Computed values

Within r2SCAN+rVV10, bismuth ruthenium oxide (BiRuO$_3$) (P4mm) is found to have a density of states within about 0.4 eV of the Fermi level of 0.472 states/eV per atom. TiVW2N2 (C2221) (-3% biaxial strain in the (001) plane, other dimensions held) was studied in r²SCAN, where its density of states within about 0.4 eV of the Fermi level equals 0.366 states/eV per atom, its energy relative to the unstrained cell equals 49.56 meV/atom and its mean in-plane stress, positive in tension equals -24.25 GPa. μ-Co$_6$Nb$_7$ (+2% biaxial strain in the (0001) plane) was studied in GGA-PBE, where its density of states within about 0.4 eV of the Fermi level equals 1.127 states/eV per atom, its energy relative to the unstrained cell equals 11.63 meV/atom and its mean in-plane stress, positive in tension equals 6.824 GPa. Within GGA-PBEsol, calcium iron nitride (Ca$_3$FeN$_3$) (P6$_3$/m) (-0.5% biaxial strain in the (0001) plane) is found to have a density of states within about 0.4 eV of the Fermi level of 0.318 states/eV per atom, a largest spin moment on one atom of 1.698 μB, an energy relative to the unstrained cell of 0.511 meV/atom and a mean in-plane stress, positive in tension of -0.941 GPa. Within GGA-PBE, stage-1 RbC$_8$ (-1.5% uniaxial strain along [010]) (remark: doubtful) is found to have a density of states within about 0.4 eV of the Fermi level of 0.190 states/eV per atom. Within PBE+D3(BJ), WSeTe (Pm) (+2% biaxial strain in the (001) plane, other dimensions held) is found to have a density of states within about 0.4 eV of the Fermi level of 0.311 states/eV per atom, an energy relative to the unstrained cell of 11.49 meV/atom and a mean in-plane stress, positive in tension of 3.834 GPa. Within GGA-PBE, lead manganese vanadium oxide (PbMn$_3$V$_4$O$_{12}$) (Im-3) is found to have a density of states within about 0.4 eV of the Fermi level of 0.420 states/eV per atom, a spin polarisation near the Fermi level of 85.30 % and a largest spin moment on one atom of 3.923 μB. intermetallic LuRe$_6$Sn$_6$ (P6/mmm) (+1.2% biaxial strain in the (0001) plane) was studied in GGA-PBEsol, where its density of states within about 0.4 eV of the Fermi level equals 0.870 states/eV per atom and its mean in-plane stress, positive in tension equals 4.128 GPa. Within WC, Be12Co (I4/mmm) (-1.5% biaxial strain in the (001) plane, other dimensions held) is found to have a density of states within about 0.4 eV of the Fermi level of 0.164 states/eV per atom, an energy relative to the unstrained cell of 4.516 meV/atom and a mean in-plane stress, positive in tension of -6.112 GPa. Within GGA-PBE, lead molybdenum germanide (PbMo$_5$Ge$_6$) (P3m1) is found to have a density of states within about 0.4 eV of the Fermi level of 0.605 states/eV per atom. Within GGA-PBEsol, NiPt$_3$Ge$_2$Si$_2$ (Pm) (-2.4% uniaxial strain along [001]) is found to have a density of states within about 0.4 eV of the Fermi level of 0.274 states/eV per atom, an energy relative to the unstrained cell of 4.120 meV/atom and a uniaxial stress, positive in tension of -3.783 GPa. Within GGA-PBEsol, Fe3Co2Cu7 (P-4m2) (at 16 GPa) is found to have a density of states within about 0.4 eV of the Fermi level of 0.857 states/eV per atom, a spin polarisation near the Fermi level of -59.95 % and a largest spin moment on one atom of 2.491 μB.